DFT results

rev-vdW-DF2//r2SCAN+rVV10 run on clean TiN(100), reaction MoO2(acac)2 → C10H13MoO6* + H* (by C-H scission, on the surface's metal atoms; MoO2(acac)2 = bis(acetylacetonato)dioxomolybdenum) at a full inhibitor layer of aniline (bound by aniline → C6H6N* + ½ H2; 4.5 per nm²), cell footprint 1.78 nm² (remark: not checked against measurements; from a constrained structure, not a true saddle; its electronic state is in doubt) finished: transition-state energy referenced to the reactants at infinite separation = 3.15 eV, activation barrier from the adsorbed state = 3.74 eV, ΔE‡ shift of the TS level by the inhibitor (inhibited − uninhibited, best site on each) = 6.54 eV
ωB97M-V//r2SCAN+rVV10 run on bare amorphous Al2O3 surface, reaction [C6H6N]* + HfCl4 → Cl* + [C6H6N]HfCl3 at a full inhibitor layer of aniline (bound by aniline → C6H6N* + H*; 2.7 per nm²), less one molecule per cell,, cell footprint 1.11 nm² (remark: not checked against measurements; from a constrained structure, not a true saddle; one patch of a glass that a learned potential made; the products lie above the transition state) finished: transition-state energy referenced to the reactants at infinite separation = -0.40 eV
r2SCAN+rVV10 run on bare (0001) face of ruthenium, reaction [C8H18O3P]* + Ru(tmm)(CO)3 → [C8H18O3P]Ru(tmm)(CO)2* + CO (Ru(tmm)(CO)3 = tricarbonyl(trimethylenemethane)ruthenium) at a full inhibitor layer of octylphosphonic acid (bound by OctPO3H2 → PC8H18O3* + ½ H2; 5.7 per nm²), less one molecule per cell,, cell footprint 1.57 nm² (remark: not checked against measurements; from a constrained structure, not a true saddle; the reference layer relaxed to a lower form) finished: transition-state energy referenced to the reactants at infinite separation = 4.27 eV, activation barrier from the adsorbed state = 4.86 eV
ωB97M-V//r2SCAN+rVV10 run on amorphous SiO2 with 4.1 OH per 100 Å² of surface, reaction [C6H5O]* + HfCl4 → Cl* + [C6H5O]HfCl3 at a full inhibitor layer of phenol (bound by phenol + OH* → C6H5O* + H2O; 4.1 per nm²), cell footprint 1.45 nm² (remark: not checked against measurements; one patch of a glass that a learned potential made; the slab has a lower form) finished: transition-state energy referenced to the reactants at infinite separation = 1.52 eV, activation barrier from the adsorbed state = 2.16 eV, final-state energy with products adsorbed, relative to reactants at infinite separation = 0.06 eV, ΔE_rxn (separated reactants → separated products) = 0.79 eV
rev-vdW-DF2//r2SCAN+rVV10 run on bare (110) face of tungsten, reaction Ta(NtBu)(NMe2)3 → Ta(NtBu)(NMe2)2* + NMe2* (Ta(NtBu)(NMe2)3 = (tert-butylimido)tris(dimethylamido)tantalum) at a full inhibitor layer of aniline (bound by aniline → C6H6N* + ½ H2; 2.7 per nm²), cell footprint 1.48 nm² (remark: not checked against measurements; the inhibitors move aside, over an unknown barrier) finished: transition-state energy referenced to the reactants at infinite separation = 0.78 eV, activation barrier from the adsorbed state = 1.63 eV, ΔE‡ shift of the TS level by the inhibitor (inhibited − uninhibited, best site on each) = 4.50 eV, final-state energy with products adsorbed, relative to reactants at infinite separation = -0.11 eV
optB88-vdW//r2SCAN+rVV10 run on Si0.5Ge0.5(100), with OH on each dimer's Si and H on its Ge, on alternate sides of the row, reaction Ge-H* + Ru(tmm)(CO)3 → Ge-Ru(CO)3(tmm·H)* (Ru(tmm)(CO)3 = tricarbonyl(trimethylenemethane)ruthenium) at a full inhibitor layer of (dimethylamino)trimethylsilane (bound by SiMe3(NMe2) + H* → SiC3H9* + C2H7N; 3.3 per nm²), less one molecule per cell,, 1.22 nm² cell (remark: not checked against measurements; from a constrained structure, not a true saddle; one random arrangement of the alloy) finished: transition-state energy referenced to the reactants at infinite separation = 0.69 eV, activation barrier from the adsorbed state = 1.44 eV, ΔE‡ shift of the TS level by the inhibitor (inhibited − uninhibited, best site on each) = -0.18 eV
rev-vdW-DF2//r2SCAN+rVV10 run on a-MoO3 surface (4.1 OH nm⁻²) representing the native oxide of molybdenum, reaction O-H* + Ru(EtCp)2 → O-Ru(EtCp)* + EtCpH (Ru(EtCp)2 = bis(ethylcyclopentadienyl)ruthenium) at a full inhibitor layer of butanethiol (bound by BuSH + OH* → C4H9S* + H2O; 4.1 per nm²), less one molecule per cell,, cell footprint 1.46 nm² (remark: not checked against measurements; a spectator ligand has slipped on or left its metal; from a constrained structure, not a true saddle; one patch of a glass that a learned potential made) finished: transition-state energy referenced to the reactants at infinite separation = 1.14 eV, activation barrier from the adsorbed state = 2.03 eV, ΔE‡ shift of the TS level by the inhibitor (inhibited − uninhibited, best site on each) = 1.13 eV
r2SCAN+rVV10 run on amorphous HfO2 with 6.7 F per nm², reaction [C6H6N]H* + Ru(EtCp)2 → [C6H6N]Ru(EtCp)* + EtCpH (Ru(EtCp)2 = bis(ethylcyclopentadienyl)ruthenium) at a full inhibitor layer of aniline (bound by aniline → aniline*; 3.3 per nm²), less one molecule per cell,, 1.19 nm² cell (remark: not checked against measurements; an unconfirmed saddle; one patch of a glass that a learned potential made; other bonds change too; the slab has a lower form) finished: transition-state energy referenced to the reactants at infinite separation = 2.07 eV, activation barrier from the adsorbed state = 3.17 eV
r2SCAN+rVV10 run on bare (111) face of copper, reaction [C4H9S]* + Si(NCO)4 → NCO* + [C4H9S]Si(NCO)3 at a full inhibitor layer of butanethiol (bound by BuSH → C4H9S* + ½ H2; 6.1 per nm²), less one molecule per cell,, cell footprint 1.48 nm² (remark: not checked against measurements) finished: transition-state energy referenced to the reactants at infinite separation = 1.33 eV, activation barrier from the adsorbed state = 2.09 eV, final-state energy with products adsorbed, relative to reactants at infinite separation = 0.15 eV, ΔE_rxn (separated reactants → separated products) = 0.96 eV
optB88-vdW//r2SCAN+rVV10 run on disordered RuO2 adlayer on Ru(0001) with surface OH coverage of 3.8 per nm² (model of native RuOx on Ru), reaction O-H* + Hf(NMe2)4 → O-Hf(NMe2)3* + HNMe2 (Hf(NMe2)4 = tetrakis(dimethylamido)hafnium) at a full inhibitor layer of butanethiol (bound by BuSH + OH* → C4H9S* + H2O; 3.8 per nm²), less one molecule per cell,, cell footprint 1.57 nm² (remark: not checked against measurements; an unconfirmed saddle; its electronic state is in doubt; one patch of a glass that a learned potential made; the reference layer relaxed to a lower form) finished: transition-state energy referenced to the reactants at infinite separation = -0.15 eV, ΔE‡ shift of the TS level by the inhibitor (inhibited − uninhibited, best site on each) = 3.07 eV
HSE06-D3(BJ)//r2SCAN+rVV10 run on w-CoO(0001) with a bridging OH density of 5.7 × 10¹⁴ cm⁻² (Co native oxide model), reaction Ru(tmm)(CO)3 → C7H5O3Ru* + H* (by C-H scission, and then H2O leaves to the gas; Ru(tmm)(CO)3 = tricarbonyl(trimethylenemethane)ruthenium) at a full inhibitor layer of butanethiol (bound by BuSH + OH* → C4H9S* + H2O; 5.7 per nm²), less one molecule per cell,, cell footprint 1.40 nm² (remark: not checked against measurements; from a constrained structure, not a true saddle; the highest top is that of the by-product's leaving; the true top may be higher) finished: transition-state energy referenced to the reactants at infinite separation = 3.23 eV, activation barrier from the adsorbed state = 3.69 eV, energy of an earlier top, at which the bonds change (relative to the separated reactants) = 2.16 eV
rev-vdW-DF2//r2SCAN+rVV10 run on AlN(0001), with NH2 on three in four of the top Al atoms and NH3 on the rest, carrying the product of Mo(MeCp)(CO)2(NO) → Mo(MeCp)(CO)(NO)* + CO, reaction Mo(MeCp)(CO)(NO)* + H2 → MoH(CO)(NO)* + MeCpH, 1.00 nm² cell (remark: not checked against measurements; the polar slab has an unscreened field; the reference surface relaxed to a lower form) finished: transition-state energy referenced to the reactants at infinite separation = 1.35 eV, ΔE_rxn (separated reactants → separated products) = 1.73 eV
rev-vdW-DF2//r2SCAN+rVV10 run on bare Mo(110), reaction [C4H12O3Si]* + Mo(CO)6 → [C4H12O3Si]Mo(CO)5* + CO at a full inhibitor layer of butyltrihydroxysilane (bound by Si(nBu)(OH)3 → SiC4H11O3* + ½ H2; 5.2 per nm²), less one molecule per cell,, 1.54 nm² cell (remark: not checked against measurements; from a constrained structure, not a true saddle; the reference layer relaxed to a lower form) finished: transition-state energy referenced to the reactants at infinite separation = 4.63 eV, activation barrier from the adsorbed state = 5.01 eV
optB88-vdW//r2SCAN+rVV10 run on hydroxylated wz-ZnO(0001) slab with a bridging OH surface density of 5.6 nm⁻², reaction O-H* + Hf(NMe2)4 → O-Hf(NMe2)3* + HNMe2 (Hf(NMe2)4 = tetrakis(dimethylamido)hafnium) at a full inhibitor layer of (dimethylamino)trimethylsilane (bound by SiMe3(NMe2) + H* → SiC3H9* + C2H7N; 2.8 per nm²), less one molecule per cell,, cell footprint 1.44 nm² (remark: not checked against measurements; other bonds change too; the polar slab has an unscreened field) finished: transition-state energy referenced to the reactants at infinite separation = -1.20 eV, activation barrier from the adsorbed state = 0.57 eV, ΔE‡ shift of the TS level by the inhibitor (inhibited − uninhibited, best site on each) = 1.69 eV, final-state energy with products adsorbed, relative to reactants at infinite separation = -1.60 eV, ΔE_rxn (separated reactants → separated products) = -1.24 eV